Simulation summary

Q: What does r2SCAN+rVV10 give for the Mo monomer on a monolayer of Zn strained pseudomorphically to Cu(111) (remark: functionals disagree on its spin; the added element's arrangement is assumed)?
A: The adatom–Zn bond length (shortest) at the lowest-barrier diffusion transition state is 2.61 Å, the adatom height at the transition state of the easiest hop, relative to the clean surface's outermost atom is 2.01 Å, the Bader partial charge at the lowest-barrier hop's transition state is 0.32 e and the Hirshfeld spin moment (absolute value) of the diffusing adatom at the top of the lowest hopping barrier is 4.12 μ_B.